Relaxed structures from a DFT study of an O vacancy near the interface of amorphous HfO2 on amorphous Al2O3

They can include metastable forms and reference structures, such as a clean host or a free molecule. Learned potentials proposed many of the starting structures, and made any amorphous part.

A periodic cell (Al52Hf40O157), relaxed in r2SCAN:
249
Lattice="11 0 0 0 11 0 0 0 23.3476" pbc="T T T"
Al 3.291 7.195 0.045
O 0.753 4.543 0.155
Hf 0.03 6.579 0.256
Hf 4.707 2.318 0.44
Hf 1.179 9.529 0.371
O 9.678 3.089 0.512
O 3.748 5.494 0.548
O 2.406 0.185 0.565
O 7.069 7.277 0.635
Hf 8.172 1.844 0.812
Hf 4.479 10.025 1.011
Hf 8.026 8.968 1.118
O 1.718 7.625 1.192
O 10.005 8.233 1.162
O 4.396 7.871 1.359
O 8.582 10.979 1.469
O 7.461 5.003 1.597
O 0.995 1.973 1.699
O 6.28 9.861 1.839
O 5.052 3.799 1.946
Hf 5.334 5.881 1.887
O 4.386 1.188 2.021
O 10.177 5.673 2.032
Hf 0.061 3.8 2.155
O 0.832 9.856 2.377
O 7.018 1.77 2.56
O 3.396 9.967 2.697
Hf 2.345 0.777 2.807
O 1.626 4.437 3.067
Hf 2.839 8.034 3.132
Hf 10.599 8.352 3.157
O 8.402 9.04 3.202
Hf 8.399 5.272 3.338
O 3.851 6.316 3.332
Hf 7.332 10.92 3.413
O 9.535 3.482 3.52
O 6.584 6.479 3.534
Hf 5.267 2.669 3.629
O 1.115 7.214 3.759
O 3.464 1.885 4.161
O 9.368 6.958 4.228
O 8.981 0.586 4.424
O 7.091 3.968 4.353
O 1.249 0.847 4.478
O 4.51 4.27 4.612
Hf 2.595 5.145 4.63
Hf 7.434 7.95 4.813
O 6.341 9.751 4.79
O 6.476 1.524 5.016
Hf 8.415 2.515 5.046
O 3.168 8.526 5.031
O 10.7 9.14 5.014
Hf 10.736 0.094 5.483
O 1.892 3.502 5.593
Hf 5.679 5.539 5.737
O 7.69 6.053 5.849
O 5.718 7.579 5.92
O 4.204 0.238 5.956
O 9.995 4.999 6.08
O 1.29 6.021 6.082
Hf 10.537 7.14 6.057
Hf 4.59 9.252 6.13
Hf 2.643 1.615 6.208
O 10.226 2.037 6.226
O 8.509 8.592 6.35
O 3.769 5.914 6.469
O 1.36 0.01 6.838
O 8.024 3.147 6.914
Hf 5.691 1.216 6.975
O 4.392 2.817 6.963
Hf 0.601 4.132 7.016
O 7.724 0.773 7.282
O 0.93 8.194 7.33
O 9.877 10.559 7.44
Hf 8.39 5.063 7.492
O 6.218 4.948 7.614
Hf 2.569 6.971 7.703
Hf 7.886 9.808 7.741
O 1.551 2.496 7.821
O 9.686 6.813 7.845
O 5.802 10.209 7.777
O 3.697 8.713 7.976
Hf 9.341 1.712 8.084
O 3.473 0.815 8.33
Hf 0.613 9.905 8.338
O 10.035 3.733 8.439
O 1.495 5.337 8.446
Hf 4.909 3.861 8.743
O 5.882 2.066 8.869
O 4.12 5.847 9.323
O 7.78 8.569 9.314
O 10.957 0.954 9.359
Hf 4.211 10.371 9.502
Hf 2.083 1.712 9.61
O 8.364 5.446 9.55
O 3.183 3.49 9.803
Hf 9.401 7.228 9.825
O 2.004 10.274 9.802
O 8.44 2.339 9.909
O 10.935 8.641 9.921
O 2.225 7.278 10.056
Hf 2.093 5.17 10.323
O 6.105 10.778 10.381
O 0.794 3.637 10.511
Hf 9.616 4.027 10.505
Hf 6.646 1.797 10.713
O 5.882 3.83 10.668
O 3.705 0.967 10.903
Hf 4.436 7.029 10.893
O 10.606 5.933 10.954
O 3.935 8.931 11.03
Hf 7.669 9.683 11.055
Hf 10.163 0.64 11.254
Hf 1.51 8.868 11.309
O 1.269 1.339 11.585
O 8.615 7.879 11.578
O 8.132 0.566 11.857
O 6.218 6.528 11.872
O 10.106 2.585 11.965
O 8.313 4.438 12.049
Al 6.579 4.73 12.006
O 3.282 5.896 12.025
Al 0.842 3.025 12.203
O 10.931 10.016 12.17
Al 2.854 1.083 12.505
O 6.507 2.237 12.728
Al 10.789 6.21 12.732
O 1.169 7.373 12.802
O 0.663 4.67 13.033
Al 7.568 7.37 12.953
O 7.064 9.165 12.991
O 2.163 10.383 13.136
O 2.311 2.829 13.244
Al 8.169 1.448 13.441
O 4.296 0.626 13.536
O 9.152 6.301 13.559
Al 2.781 6.612 13.641
O 9.833 0.726 13.728
O 6.621 4.679 13.816
O 3.609 8.199 13.905
Al 0.369 10.672 13.889
Al 8.408 4.598 13.975
Al 5.614 1.6 14.113
Al 3.636 10.022 14.199
O 8.728 2.886 14.341
O 4.402 5.896 14.462
O 7.019 0.561 14.552
Al 1.586 4.04 14.609
Al 6.898 9.787 14.638
O 6.808 7.304 14.69
O 0.905 1.199 14.876
Al 10.287 2.12 14.964
O 1.964 5.811 15.038
Al 4.958 7.566 14.979
Al 5.425 4.641 15.1
O 5.232 9.507 15.22
O 10.866 9.645 15.233
O 5.245 2.839 15.345
O 10.917 3.807 15.355
O 8.246 9.207 15.634
O 3.12 10.808 15.716
O 8.45 5.218 15.795
O 2.477 3.189 15.935
Al 8.229 7.33 15.889
Al 2.256 1.345 15.994
O 9.999 7.089 16.206
O 9.691 1.223 16.359
Al 10.273 5.184 16.423
Al 9.352 10.426 16.373
Al 0.075 8.456 16.516
O 4.353 7.392 16.637
Al 2.274 6.251 16.784
O 5.879 4.91 16.855
Al 4.367 10.317 16.974
Al 5.528 2.421 17.117
O 1.654 7.923 17.138
O 5.302 0.752 17.284
O 7.27 2.863 17.345
Al 7.66 4.673 17.323
O 0.74 5.519 17.349
O 7.377 7.194 17.477
Al 8.533 1.671 17.578
O 8.034 10.994 17.618
O 2.496 1.554 17.712
Al 2.566 3.39 17.747
O 10.363 9.691 17.651
Al 5.635 7.649 17.797
O 9.61 4.382 17.93
O 3.216 5.187 17.852
O 5.551 9.369 18.004
O 2.976 10.085 18.171
O 4.428 3.181 18.38
Al 4.922 4.998 18.428
Al 2.142 8.669 18.676
Al 6.891 10.27 18.704
O 1.198 3.556 18.931
Al 0.184 5.056 19.026
O 9.151 2.069 19.147
O 7.638 5.145 19.06
Al 2.702 0.525 19.227
O 5.33 6.604 19.154
Al 8.021 6.994 19.27
Al 10.713 10.386 19.252
O 0.873 0.652 19.546
O 9.742 6.906 19.509
O 7.661 8.88 19.513
Al 8.838 3.861 19.589
O 0.711 9.001 19.679
O 3.083 7.938 19.939
O 1.137 6.273 19.959
O 6.713 0.455 20.09
Al 1.019 2.326 20.197
O 5.363 4.46 20.248
O 2.774 2.015 20.26
Al 3.991 3.24 20.383
O 9.466 10.789 20.407
Al 8.279 1.297 20.54
O 10.292 4.25 20.544
Al 0.021 7.575 20.463
O 3.784 10.666 20.528
Al 2.703 6.338 20.793
O 7.857 3.068 20.866
Al 5.722 6.115 20.978
O 7.268 6.999 20.998
O 2.998 4.558 21.133
Al 7.25 8.736 21.222
Al 3.982 8.915 21.153
Al 5.287 0.331 21.259
O 5.08 2.269 21.415
O 5.667 9.404 21.532
Al 6.399 3.512 21.643
O 4.329 6.996 21.725
O 0.501 2.436 21.913
O 0.055 8.116 22.175
Al 9.535 10.632 22.159
O 8.471 1.022 22.311
Al 10.381 3.892 22.358
O 6.388 5.12 22.4
O 1.938 6.384 22.432
O 8.373 9.32 22.459
O 9.427 5.559 22.733
O 3.108 8.996 22.791
Al 2.512 4.599 22.912
O 0.067 10.979 22.913
O 5.146 0.413 23.043
O 2.836 2.832 23.241
Al 1.354 1.584 23.306
O 6.634 2.75 23.294
Al 7.754 5.758 23.339

A periodic cell (Al52Hf40O157, charge +2), relaxed in HSE06:
249
Lattice="11 0 0 0 11 0 0 0 23.3476" pbc="T T T"
Al 3.302 7.144 0.043
O 0.734 4.487 0.153
Hf 0.039 6.519 0.258
Hf 1.177 9.464 0.32
Hf 4.667 2.228 0.429
O 9.649 3.054 0.509
O 3.753 5.427 0.543
O 2.411 0.125 0.579
O 7.107 7.233 0.624
Hf 8.143 1.819 0.79
Hf 8.043 8.917 1.048
Hf 4.471 9.973 1.045
O 10.029 8.196 1.147
O 1.753 7.598 1.206
O 4.386 7.802 1.385
O 8.569 10.962 1.476
O 7.446 4.956 1.591
O 0.948 1.884 1.685
Hf 5.344 5.749 1.836
O 6.302 9.798 1.786
O 4.385 1.065 2.025
O 5.037 3.687 1.959
O 10.159 5.58 2.017
Hf 0.023 3.709 2.116
O 0.84 9.888 2.325
O 7.047 1.732 2.628
Hf 2.3 0.666 2.762
O 3.419 9.857 2.82
O 1.647 4.339 2.963
Hf 2.865 7.914 3.119
Hf 10.615 8.409 3.127
O 8.424 9.011 3.146
Hf 8.447 5.246 3.315
O 3.883 6.211 3.338
Hf 7.389 10.858 3.333
O 9.525 3.455 3.544
O 6.579 6.412 3.513
Hf 5.272 2.542 3.65
O 1.106 7.249 3.676
O 3.421 1.82 4.123
O 9.412 6.97 4.159
O 7.082 3.949 4.354
O 8.939 0.522 4.494
O 1.245 0.779 4.477
Hf 2.621 4.941 4.503
O 4.54 4.163 4.569
Hf 7.466 7.91 4.715
O 6.305 9.694 4.657
O 10.732 9.152 4.995
Hf 8.371 2.476 5.058
O 6.436 1.538 5.194
O 3.188 8.151 5.258
Hf 10.725 0.089 5.515
Hf 5.814 5.495 5.524
O 1.798 3.448 5.573
O 7.819 6.016 5.708
O 1.397 6.01 5.888
O 5.759 7.514 5.858
Hf 4.699 9.28 5.988
O 4.141 0.207 6.065
Hf 2.585 1.587 6.083
Hf 10.496 7.217 6.07
O 10.243 2.021 6.182
O 10.13 5.139 6.2
O 8.537 8.63 6.211
O 3.921 5.52 6.613
O 1.401 0.007 6.888
O 4.271 2.744 6.862
O 8.156 3.182 6.916
Hf 0.707 4.219 7.086
Hf 2.672 7.06 7.149
Hf 5.615 1.22 7.221
O 0.912 8.202 7.282
O 9.909 10.601 7.447
O 6.352 5.016 7.465
Hf 8.464 5.125 7.498
O 7.705 0.817 7.613
Hf 7.953 9.828 7.633
O 5.887 10.058 7.628
O 3.696 8.702 7.836
O 1.597 2.465 7.862
O 9.565 7.004 7.866
Hf 9.431 1.82 8.085
Hf 4.723 4.168 8.26
O 10.111 3.842 8.434
O 1.57 5.617 8.393
Hf 0.666 9.923 8.398
O 3.904 0.784 8.672
O 5.895 2.542 8.814
O 4.017 6.039 9.293
O 10.989 0.799 9.399
O 8.478 9.272 9.428
Hf 4.29 9.903 9.418
O 8.408 5.531 9.55
Hf 2.17 1.629 9.636
O 3.272 3.516 9.589
O 2.132 10.417 9.782
Hf 9.474 7.336 9.895
O 8.891 2.219 10.009
O 0.25 8.507 9.991
O 5.813 8.499 10.073
Hf 2.275 5.111 10.193
O 5.83 0.004 10.427
O 0.9 3.709 10.515
Hf 9.57 4.095 10.545
Hf 5.485 2.047 10.762
O 5.519 4.098 10.899
Hf 4.715 7.032 10.883
O 3.432 8.638 10.934
O 10.556 6.001 11.014
Hf 7.267 9.677 11.097
O 3.638 1.561 11.239
Hf 10.151 0.945 11.323
O 8.441 7.922 11.52
O 1.242 1.439 11.64
Hf 1.455 9.056 11.576
O 8.232 0.336 11.777
O 3.097 6.063 11.846
O 10.193 2.802 12.12
O 8.249 4.431 12.061
Al 6.529 4.716 12.134
O 6.248 6.488 12.072
O 10.886 10.17 12.146
Al 0.904 3.208 12.239
O 6.395 2.11 12.627
Al 2.715 1.248 12.749
Al 10.755 6.264 12.774
O 1.076 7.493 12.842
Al 7.554 7.357 12.998
O 6.851 9.113 12.997
O 0.716 4.811 13.09
O 2.095 10.439 13.199
Al 8.052 1.38 13.325
O 2.254 2.929 13.378
O 4.196 0.642 13.631
O 9.097 6.323 13.562
Al 2.728 6.609 13.586
O 9.787 0.808 13.663
O 6.59 4.596 13.904
O 3.547 8.213 13.898
Al 0.258 10.735 13.917
Al 8.374 4.568 14.017
Al 5.568 1.582 14.138
O 8.588 2.83 14.297
Al 3.568 10.026 14.281
O 4.361 5.877 14.367
O 6.956 0.506 14.49
Al 1.508 4.112 14.697
O 6.758 7.317 14.731
Al 6.803 9.74 14.664
O 0.837 1.223 14.882
Al 10.175 2.154 14.919
Al 4.889 7.54 14.968
Al 5.342 4.624 15.12
O 1.96 5.862 15.066
O 10.78 9.658 15.218
O 10.794 3.851 15.311
O 5.141 9.5 15.26
O 5.163 2.814 15.36
O 8.187 9.203 15.624
O 8.409 5.22 15.812
O 3.027 10.81 15.777
Al 8.178 7.327 15.915
O 2.356 3.201 16.002
Al 2.157 1.353 16.052
O 9.95 7.103 16.216
O 9.606 1.222 16.313
Al 9.285 10.425 16.374
Al 10.213 5.206 16.451
Al 0.032 8.471 16.513
O 4.298 7.323 16.625
Al 2.252 6.269 16.813
O 5.806 4.894 16.862
Al 4.303 10.322 17.016
Al 5.47 2.408 17.134
O 1.602 7.933 17.158
O 5.27 0.735 17.315
O 7.211 2.861 17.332
Al 7.593 4.669 17.324
O 0.702 5.513 17.351
O 7.324 7.159 17.487
Al 8.467 1.663 17.556
O 10.328 9.711 17.636
O 7.979 10.984 17.608
O 2.462 1.549 17.753
Al 2.515 3.392 17.792
Al 5.577 7.612 17.793
O 9.572 4.386 17.946
O 3.166 5.18 17.892
O 5.495 9.334 17.999
O 2.932 10.07 18.213
O 4.384 3.171 18.406
Al 4.872 4.978 18.448
Al 2.087 8.658 18.706
Al 6.837 10.249 18.69
O 1.151 3.546 18.957
Al 0.133 5.041 19.032
O 9.079 2.057 19.126
O 7.583 5.118 19.064
O 5.282 6.58 19.165
Al 10.673 10.382 19.239
Al 2.66 0.507 19.26
Al 7.982 6.965 19.268
O 9.7 6.87 19.527
O 7.628 8.859 19.486
O 0.835 0.636 19.562
Al 8.79 3.838 19.586
O 0.642 8.983 19.685
O 1.091 6.241 19.987
O 3.022 7.915 19.97
O 6.672 0.422 20.094
Al 0.984 2.309 20.205
O 2.735 1.993 20.288
O 5.331 4.431 20.277
Al 3.959 3.209 20.398
O 9.425 10.79 20.386
Al 8.232 1.278 20.525
O 10.245 4.206 20.548
Al 10.982 7.546 20.467
O 3.743 10.636 20.556
Al 2.664 6.302 20.805
O 7.817 3.041 20.878
Al 5.699 6.089 20.98
O 7.237 6.981 20.994
O 2.966 4.525 21.145
Al 7.231 8.721 21.189
Al 3.959 8.881 21.156
Al 5.257 0.28 21.261
O 5.038 2.236 21.448
O 5.647 9.367 21.514
Al 6.359 3.485 21.651
O 4.301 6.959 21.731
O 0.469 2.4 21.92
Al 9.535 10.632 22.123
O 0.081 8.069 22.188
O 8.458 1.002 22.309
Al 10.362 3.852 22.342
O 6.375 5.093 22.418
O 8.38 9.304 22.418
O 1.927 6.331 22.466
O 9.434 5.527 22.735
O 3.116 8.954 22.811
Al 2.494 4.542 22.914
O 0.08 10.94 22.877
O 5.127 0.341 23.048
Al 1.325 1.522 23.29
O 6.589 2.704 23.31
O 2.803 2.773 23.256
Al 7.763 5.712 23.328

A periodic cell (Al52Hf40O157, charge +1, net moment 1 μB), relaxed in HSE06:
249
Lattice="11 0 0 0 11 0 0 0 23.3476" pbc="T T T"
Al 3.311 7.168 0.013
O 0.757 4.523 0.149
Hf 0.047 6.558 0.236
Hf 1.193 9.511 0.336
Hf 4.696 2.295 0.43
O 2.411 0.18 0.532
O 9.676 3.073 0.507
O 3.759 5.462 0.526
O 7.133 7.269 0.602
Hf 8.171 1.841 0.796
Hf 4.519 9.995 0.966
Hf 8.071 8.944 1.078
O 1.743 7.616 1.159
O 10.056 8.23 1.152
O 4.42 7.829 1.329
O 8.588 10.985 1.48
O 7.46 4.988 1.571
O 0.998 1.946 1.683
O 6.318 9.825 1.8
Hf 5.345 5.817 1.85
O 4.397 1.154 2.003
O 5.057 3.756 1.956
O 10.178 5.64 2.008
Hf 0.075 3.777 2.143
O 0.876 9.863 2.35
O 7.061 1.761 2.621
O 3.426 9.934 2.633
Hf 2.348 0.723 2.75
Hf 2.887 7.997 3.049
O 1.631 4.413 3.063
Hf 10.656 8.346 3.146
O 8.443 9.027 3.164
Hf 8.43 5.261 3.298
O 3.893 6.277 3.316
Hf 7.397 10.889 3.355
O 9.539 3.485 3.523
O 6.6 6.457 3.498
Hf 5.286 2.635 3.655
O 1.172 7.197 3.701
O 3.481 1.821 4.143
O 9.409 6.955 4.187
O 7.093 3.973 4.337
O 8.961 0.568 4.492
O 1.259 0.849 4.454
O 4.51 4.229 4.615
Hf 2.605 5.159 4.603
Hf 7.461 7.922 4.732
O 6.37 9.753 4.738
O 3.222 8.54 4.934
Hf 8.389 2.518 5.043
O 10.756 9.156 4.984
O 6.447 1.577 5.161
Hf 10.761 0.103 5.486
O 1.901 3.517 5.581
Hf 5.711 5.548 5.652
O 7.732 6.054 5.785
O 5.758 7.584 5.866
O 1.311 6.052 6.049
Hf 4.643 9.277 5.993
O 4.173 0.262 6.097
Hf 2.615 1.628 6.09
O 10.042 5.083 6.138
Hf 10.508 7.181 6.083
O 10.279 2.073 6.194
O 8.572 8.599 6.229
O 3.799 5.892 6.445
O 1.395 0.025 6.84
O 8.099 3.164 6.917
O 4.354 2.819 7.024
Hf 0.626 4.13 7.011
Hf 5.654 1.249 7.154
O 0.903 8.208 7.324
O 9.88 10.611 7.442
O 7.716 0.805 7.514
O 6.258 4.992 7.539
Hf 8.415 5.106 7.489
Hf 2.537 6.953 7.631
Hf 7.898 9.82 7.577
O 5.853 10.103 7.711
O 1.595 2.437 7.832
O 3.692 8.685 7.828
O 9.591 6.918 7.869
Hf 9.41 1.799 8.08
O 10.058 3.803 8.426
O 1.5 5.341 8.403
Hf 0.63 9.939 8.364
O 3.826 0.806 8.662
Hf 4.895 4.002 8.663
O 5.995 2.302 8.947
O 4.132 5.902 9.321
Hf 4.226 9.972 9.348
O 0.013 0.828 9.379
O 8.252 9.14 9.37
O 8.372 5.48 9.548
Hf 2.191 1.694 9.614
O 3.169 3.534 9.698
O 2.116 10.323 9.754
Hf 9.421 7.314 9.866
O 10.965 8.698 9.935
O 8.889 2.162 10.016
O 2.216 7.31 9.965
Hf 2.143 5.235 10.285
O 5.854 10.808 10.429
Hf 9.584 4.05 10.523
O 0.784 3.767 10.551
O 5.618 3.923 10.801
Hf 5.627 1.823 10.885
Hf 4.476 7.09 10.903
O 10.54 6.033 11.003
O 3.744 8.94 11.148
O 3.736 1.471 11.233
Hf 7.351 9.662 11.16
Hf 10.232 0.885 11.309
Hf 1.524 8.906 11.348
O 8.397 7.884 11.523
O 1.298 1.46 11.594
O 8.261 0.304 11.779
O 8.245 4.418 12.036
Al 6.522 4.739 12.033
O 3.227 5.956 12.012
O 6.158 6.503 11.951
O 10.185 2.73 12.135
O 10.987 10.127 12.104
Al 0.891 3.19 12.239
Al 2.76 1.214 12.728
O 6.478 2.053 12.707
Al 10.761 6.269 12.765
O 1.126 7.452 12.818
Al 7.492 7.31 12.982
O 6.851 9.089 13.021
O 0.696 4.793 13.088
O 2.144 10.448 13.185
Al 8.127 1.349 13.363
O 2.26 2.908 13.361
O 9.082 6.309 13.544
Al 2.738 6.612 13.647
O 4.253 0.645 13.654
O 9.832 0.746 13.67
O 6.579 4.619 13.824
Al 0.343 10.671 13.877
Al 8.368 4.546 13.966
O 3.549 8.2 13.967
Al 5.628 1.541 14.214
O 8.632 2.817 14.305
Al 3.58 10.019 14.261
O 7.029 0.468 14.536
O 4.372 5.882 14.468
Al 1.535 4.085 14.686
O 6.758 7.291 14.73
Al 6.833 9.707 14.691
O 0.871 1.197 14.878
Al 10.229 2.119 14.915
Al 4.894 7.542 15.018
Al 5.393 4.631 15.115
O 1.951 5.837 15.082
O 10.819 9.632 15.206
O 10.837 3.815 15.323
O 5.171 9.495 15.281
O 5.231 2.831 15.364
O 8.225 9.166 15.627
O 8.415 5.203 15.787
O 3.05 10.792 15.77
Al 8.205 7.29 15.896
Al 2.192 1.337 16.041
O 2.403 3.188 15.99
O 9.978 7.072 16.195
O 9.639 1.206 16.312
Al 10.236 5.177 16.43
Al 9.322 10.409 16.354
Al 0.05 8.45 16.501
O 4.326 7.358 16.679
Al 2.25 6.249 16.823
O 5.848 4.887 16.869
Al 4.339 10.315 16.996
Al 5.502 2.426 17.137
O 5.281 0.754 17.242
O 1.619 7.919 17.15
O 7.246 2.851 17.35
Al 7.634 4.658 17.327
O 0.709 5.498 17.354
O 7.36 7.166 17.486
Al 8.505 1.653 17.556
O 10.354 9.697 17.627
O 8.015 10.973 17.605
O 2.476 1.545 17.746
Al 2.537 3.383 17.784
Al 5.623 7.64 17.815
O 9.574 4.37 17.923
O 3.187 5.178 17.891
O 5.54 9.363 18.017
O 2.965 10.073 18.201
O 4.404 3.174 18.4
Al 4.899 4.992 18.441
Al 2.116 8.662 18.683
Al 6.897 10.24 18.709
O 1.166 3.546 18.948
Al 0.15 5.048 19.034
O 9.124 2.051 19.126
O 7.615 5.123 19.066
O 5.322 6.592 19.169
Al 10.698 10.381 19.232
Al 2.686 0.511 19.25
Al 8.012 6.961 19.272
O 9.735 6.862 19.505
O 7.66 8.85 19.51
O 0.86 0.635 19.561
Al 8.816 3.835 19.578
O 0.675 8.987 19.667
O 3.058 7.929 19.945
O 1.123 6.256 19.959
O 6.706 0.431 20.084
Al 1.007 2.311 20.199
O 2.759 2.002 20.275
O 5.354 4.445 20.256
Al 3.98 3.225 20.383
O 9.45 10.785 20.383
Al 8.266 1.283 20.526
O 10.264 4.222 20.54
Al 0.008 7.554 20.45
O 3.784 10.653 20.535
Al 2.693 6.32 20.779
O 7.839 3.043 20.858
Al 5.721 6.097 20.974
O 7.268 6.98 21.001
O 2.99 4.545 21.122
Al 3.982 8.899 21.139
Al 5.287 0.316 21.248
Al 7.25 8.717 21.217
O 5.071 2.256 21.417
O 5.668 9.384 21.534
Al 6.388 3.498 21.636
O 4.325 6.979 21.712
O 0.492 2.424 21.911
Al 9.545 10.634 22.127
O 0.065 8.085 22.161
O 8.479 1.016 22.304
Al 10.378 3.875 22.349
O 6.39 5.104 22.399
O 1.942 6.358 22.426
O 8.39 9.319 22.433
O 9.444 5.539 22.721
O 3.124 8.98 22.78
Al 2.511 4.579 22.893
O 0.073 10.955 22.887
O 5.168 0.404 23.028
O 2.831 2.818 23.232
Al 1.355 1.576 23.288
O 6.624 2.733 23.297
Al 7.772 5.74 23.312

A periodic cell (Al52Hf40O157), relaxed in HSE06:
249
Lattice="11 0 0 0 11 0 0 0 23.3476" pbc="T T T"
Al 3.285 7.201 0.045
O 0.75 4.549 0.157
Hf 0.02 6.581 0.254
Hf 4.705 2.315 0.432
Hf 1.171 9.54 0.37
O 9.677 3.08 0.512
O 3.747 5.501 0.544
O 2.392 0.198 0.556
O 7.075 7.279 0.616
Hf 8.167 1.839 0.8
Hf 4.474 10.029 1.008
Hf 8.018 8.966 1.103
O 1.709 7.635 1.184
O 9.994 8.228 1.162
O 4.386 7.87 1.364
O 8.57 10.979 1.463
O 7.438 5.012 1.592
O 1.001 1.985 1.702
O 6.277 9.86 1.828
O 5.039 3.792 1.945
Hf 5.318 5.875 1.895
O 4.378 1.181 2.009
O 10.159 5.665 2.024
Hf 0.059 3.807 2.158
O 0.807 9.871 2.364
O 7.011 1.764 2.551
O 3.369 9.964 2.675
Hf 2.347 0.784 2.805
O 1.605 4.447 3.092
Hf 2.83 8.032 3.127
Hf 10.582 8.382 3.158
O 8.396 9.041 3.192
Hf 8.392 5.278 3.325
O 3.835 6.308 3.328
Hf 7.339 10.917 3.404
O 9.531 3.495 3.522
O 6.582 6.48 3.536
Hf 5.275 2.666 3.627
O 1.097 7.252 3.758
O 3.474 1.883 4.16
O 9.365 6.964 4.228
O 7.097 3.966 4.345
O 8.985 0.595 4.415
O 1.261 0.842 4.482
O 4.526 4.271 4.613
Hf 2.614 5.128 4.643
Hf 7.439 7.952 4.816
O 6.344 9.748 4.775
O 6.487 1.528 5.016
Hf 8.421 2.517 5.042
O 3.194 8.532 5.013
O 10.684 9.148 5.021
Hf 10.741 0.101 5.486
O 1.905 3.498 5.609
Hf 5.691 5.541 5.741
O 7.697 6.051 5.847
O 5.729 7.578 5.92
O 4.216 0.241 5.968
O 10.017 5.017 6.1
O 1.307 6.024 6.081
Hf 10.551 7.143 6.055
Hf 4.605 9.253 6.125
Hf 2.653 1.611 6.216
O 10.227 2.033 6.222
O 8.49 8.607 6.359
O 3.779 5.915 6.467
O 1.357 0.012 6.84
O 8.048 3.152 6.911
Hf 5.706 1.215 6.979
O 4.406 2.809 6.974
Hf 0.619 4.136 7.027
O 7.735 0.777 7.293
O 0.939 8.196 7.332
O 9.884 10.566 7.442
Hf 8.407 5.069 7.489
O 6.23 4.941 7.612
Hf 2.578 6.976 7.699
O 1.557 2.494 7.825
O 9.685 6.831 7.843
Hf 7.897 9.816 7.76
O 5.815 10.21 7.772
O 3.71 8.707 7.966
Hf 9.355 1.718 8.083
O 3.468 0.808 8.34
Hf 0.617 9.908 8.342
O 10.052 3.732 8.443
O 1.514 5.341 8.447
Hf 4.927 3.856 8.749
O 5.891 2.059 8.877
O 4.136 5.833 9.342
O 7.778 8.564 9.326
O 10.971 0.95 9.363
O 8.384 5.445 9.546
Hf 4.213 10.373 9.514
Hf 2.091 1.713 9.617
O 3.199 3.482 9.803
Hf 9.403 7.229 9.827
O 2.01 10.254 9.807
O 8.461 2.341 9.909
O 10.947 8.632 9.924
O 2.248 7.27 10.062
Hf 2.125 5.165 10.32
O 6.112 10.781 10.389
O 0.814 3.647 10.525
Hf 9.63 4.032 10.508
Hf 6.672 1.797 10.713
O 5.901 3.821 10.673
O 3.69 0.952 10.91
Hf 4.444 7.024 10.905
O 10.599 5.934 10.964
O 3.961 8.925 11.024
Hf 7.674 9.682 11.061
Hf 10.174 0.644 11.259
Hf 1.505 8.858 11.311
O 1.27 1.34 11.589
O 8.62 7.88 11.582
O 8.145 0.564 11.86
O 6.228 6.521 11.872
O 10.116 2.588 11.957
Al 6.593 4.726 12.007
O 3.286 5.893 12.032
O 8.322 4.434 12.052
Al 0.845 3.026 12.211
O 10.942 10.018 12.174
Al 2.848 1.076 12.515
O 6.517 2.228 12.728
Al 10.79 6.202 12.737
O 1.17 7.362 12.804
O 0.657 4.663 13.048
Al 7.577 7.363 12.955
O 7.069 9.155 12.99
O 2.165 10.386 13.152
O 2.3 2.82 13.256
Al 8.172 1.445 13.444
O 4.295 0.629 13.539
O 9.153 6.296 13.563
Al 2.783 6.606 13.647
O 9.844 0.733 13.721
O 6.626 4.676 13.813
O 3.605 8.197 13.908
Al 0.371 10.673 13.896
Al 8.412 4.595 13.975
Al 5.619 1.595 14.11
Al 3.641 10.023 14.207
O 8.733 2.884 14.337
O 7.022 0.55 14.545
O 4.408 5.897 14.461
Al 1.576 4.033 14.619
Al 6.898 9.776 14.634
O 6.813 7.306 14.689
O 0.899 1.193 14.894
Al 10.286 2.117 14.967
O 1.969 5.802 15.042
Al 4.958 7.567 14.979
Al 5.43 4.641 15.096
O 5.232 9.505 15.208
O 10.857 9.645 15.235
O 5.25 2.838 15.338
O 10.911 3.803 15.365
O 8.242 9.205 15.637
O 3.129 10.815 15.722
O 8.449 5.215 15.799
O 2.471 3.184 15.941
Al 8.226 7.329 15.892
Al 2.255 1.345 15.999
O 9.993 7.089 16.208
O 9.671 1.218 16.351
Al 10.263 5.181 16.429
Al 9.347 10.424 16.373
Al 0.067 8.458 16.518
O 4.363 7.391 16.634
Al 2.257 6.245 16.786
O 5.874 4.901 16.852
Al 4.363 10.33 16.984
Al 5.524 2.429 17.112
O 1.646 7.921 17.139
O 5.302 0.761 17.291
O 7.266 2.866 17.343
Al 7.653 4.675 17.325
O 0.727 5.519 17.353
O 7.374 7.186 17.476
Al 8.52 1.667 17.573
O 10.365 9.699 17.649
O 8.03 10.992 17.618
O 2.49 1.552 17.715
Al 2.563 3.387 17.751
O 3.206 5.186 17.846
Al 5.636 7.651 17.795
O 9.606 4.384 17.936
O 5.547 9.372 17.995
O 2.969 10.086 18.174
O 4.42 3.187 18.372
Al 4.91 5.001 18.419
Al 2.133 8.67 18.677
Al 6.884 10.271 18.7
O 1.196 3.557 18.933
Al 0.177 5.052 19.03
O 9.139 2.066 19.139
O 7.633 5.142 19.059
O 5.322 6.603 19.146
Al 2.693 0.527 19.229
Al 10.71 10.391 19.25
Al 8.014 6.988 19.27
O 9.732 6.901 19.517
O 7.648 8.878 19.503
O 0.87 0.655 19.553
Al 8.833 3.855 19.584
O 0.698 8.999 19.674
O 3.067 7.943 19.945
O 1.128 6.271 19.962
O 6.704 0.451 20.088
Al 1.019 2.33 20.2
O 5.351 4.462 20.239
O 2.772 2.02 20.255
Al 3.982 3.248 20.384
O 9.458 10.79 20.398
Al 8.269 1.294 20.53
O 10.286 4.234 20.546
Al 0.013 7.572 20.461
O 3.775 10.667 20.526
Al 2.695 6.343 20.797
O 7.845 3.061 20.853
Al 5.714 6.115 20.968
O 7.253 7.004 20.986
O 2.993 4.565 21.134
Al 7.238 8.739 21.209
Al 3.973 8.916 21.153
Al 5.277 0.327 21.252
O 5.071 2.275 21.415
O 5.658 9.407 21.52
Al 6.394 3.511 21.632
O 4.32 6.998 21.718
O 0.507 2.44 21.917
Al 9.524 10.632 22.147
O 0.044 8.104 22.172
O 8.466 1.024 22.301
Al 10.379 3.89 22.363
O 6.391 5.118 22.381
O 1.933 6.387 22.435
O 8.36 9.325 22.446
O 9.421 5.549 22.734
O 3.11 9.001 22.794
Al 2.509 4.609 22.91
O 0.052 10.968 22.904
O 5.135 0.413 23.032
O 2.837 2.845 23.241
Al 1.36 1.606 23.312
O 6.628 2.748 23.285
Al 7.747 5.754 23.334
